formula & space group & system & theory & remark & result \\
\hline
cubic Mg$_4$Cu$_4$InSn$_3$ intermetallic & P$\bar{4}$3m & - & r²SCAN & - & least plasma energy over polarisations 5.75 eV; ratio of the second-greatest to the greatest of the three principal plasma energies 1; share of sunlight that a flat surface absorbs 28 %; transmittance of daylight through a film 10 nm thick 70 %; plasmonic quality −ε1/ε2 at 633 nm 2.27; reflectance at 633 nm 75 % \\
rhombohedral potassium lanthanum tin telluride KLaSn$_3$Te$_5$ & R3m & temperature: 600, bands: hse06, carriers: electrons, doping: 19 & derived from AMSET without the carriers' screening of phonons (r²SCAN's bands fitted to HSE06's, with spin-orbit coupling), and from the phonons' Boltzmann equation (r²SCAN+rVV10) & - & peak figure of merit with electrons at 600 K for the lattice scaled from 300 K 0.72 \\
rhombohedral germanium monotelluride & - & temperature: 300, bands: hse06, carriers: holes, doping: 19 & strained cells' stresses (r²SCAN+rVV10) & - & longitudinal modulus, as AMSET was given it 75 GPa \\
orthorhombic lead scandium sulfide PbSc$_2$S$_4$ & Pnma & (100) facet & r²SCAN & - & surface energy 0.41 J/m² \\
cubic GaVO$_4$ (gallium vanadate) & Pa$\bar{3}$ & - & r²SCAN & - & static permittivity 6.5 \\
tetragonal cadmium indium tin phosphide CdIn$_2$SnP$_4$ & I$\bar{4}$ & - & an optimally tuned hybrid (PBE-based) & - & tuned share of exact exchange at short range 22.2 %; spread of the Wannier function that it's tuned on 3.42 Å² \\
tetragonal Ga$_2$ZnGeN$_4$ & I$\bar{4}$ & (121) facet & r²SCAN & - & surface energy 2.34 J/m² \\
NaBeB4 & Cmcm & - & r²SCAN, for the best-conducting or the mean polarisation & above a zero of ε1 at 2.76 eV that is too damped to count & energy of the lowest plasmon for the best-conducting or the mean polarisation 5.38 eV \\
GaAl11O17 & P63/mmc & - & r²SCAN & - & bulk modulus 169 GPa \\
orthorhombic Sr$_6$MgNiAg$_4$ intermetallic & Amm2 & - & r²SCAN, for the best-conducting or the mean polarisation & - & energy of the lowest plasmon for the best-conducting or the mean polarisation 4.58 eV \\
monoclinic TaZr$_3$O$_3$NS$_4$ & P2$_1$ & - & r²SCANh & - & net moment 0.00 μB per atom \\
Sc8N7 & Fm-3m & - & r²SCAN & - & ratio of the second-greatest to the greatest of the three principal plasma energies 1; share of sunlight that a flat surface absorbs 70 %; transmittance of daylight through a film 200 nm thick 6 %; plasmonic quality −ε1/ε2 at 555 nm 0.00; reflectance at 555 nm 23 %; contrast of the reflectance between polarisations at 555 nm 0 points \\
monoclinic Nb$_4$TaC$_4$N & C2/m & - & r²SCAN with the coupling to phonons & - & Sommerfeld coefficient γ in r2SCAN 17.52 mJ/(mol K²) \\
MgCdSi2P4 & Pc & - & HSEsol & - & theoretical least direct gap 2.46 eV; theoretical band gap with spin-orbit coupling 2.40 eV; density 3.17 g/cm³; energy above competing phases 1 meV/atom \\
monoclinic ordered Cd$_{0.5}$Zn$_{0.5}$Sb$_{0.5}$As$_{0.5}$ & P2$_1$/c & - & r²SCAN & - & volume 24.2 Å³ per atom \\
monoclinic zirconium aluminum silicide Zr$_2$Al$_5$Si & P2$_1$/m & (10$\bar{2}$) facet & r²SCAN & - & surface energy 1.63 J/m² \\
trigonal AlSi$_4$As & P3m1 & - & HSE06 & - & complexity factor of the electrons in HSE06 9.4; electron mass in HSE06, in the lightest direction 0.32 mₑ; electron mass in HSE06, in the heaviest direction 0.35 mₑ; least vertical distance from the electrons' band to the next, near its edge, in HSE06 0.23 eV; assured complexity factor of the electrons in HSE06 9.4; assured density-of-states mass of the electrons in HSE06 1.46 mₑ \\
Cu2MgTe2 & P-3m1 & - & HSE06+D3 & - & volume 20.6 Å³ per atom \\
orthorhombic zinc tantalum niobium oxide ZnTaNbO$_6$ & Pbcn & - & HSE06 & - & net moment 0.00 μB per atom \\
Mg4HfN4 & P-43m & - & r²SCAN & - & theoretical band gap 2.98 eV \\
Gd2CrN2 & I4/mmm & - & r²SCAN & - & energy of formation -1.31 eV per atom \\
cubic ordered Mg$_{0.75}$Cd$_{0.25}$Po & P$\bar{4}$3m & temperature: 300 & Boltzmann equation in PET-MAD, on a structure that the potential relaxed and DFT didn't & - & mean lattice thermal conductivity at 300 K by the Boltzmann equation in a learned potential 6.32 W/(m K); lattice thermal conductivity in its best direction at 300 K by the Boltzmann equation in a learned potential 6.32 W/(m K); lattice thermal conductivity in its worst direction at 300 K by the Boltzmann equation in a learned potential 6.32 W/(m K); ratio of the best direction's lattice thermal conductivity to the worst's at 300 K by the Boltzmann equation in a learned potential 1.00; mean lattice thermal conductivity with one isotope of each element at 300 K by the Boltzmann equation in a learned potential 6.34 W/(m K); mean width of the phonons, as a share of their frequency, at 300 K by the Boltzmann equation in a learned potential 1.39 % \\
orthorhombic KAu$_2$Tl intermetallic & Pmma & - & r²SCAN & - & density 9.95 g/cm³; energy above competing phases 35 meV/atom; cohesive energy 2.68 eV/atom; states at Fermi level 0.43 per eV per atom \\
cubic Bi$_2$Si$_2$O$_7$ & Fd$\bar{3}$m & (100) facet & r²SCAN & perhaps lowered by a distortion & surface energy 0.10 J/m² \\